First-principles data

Crystal, Space group, Functional, Enthalpy of formation [eV per atom]
MgHg2ZnTe4, P-4m2, PBEsol, -0.36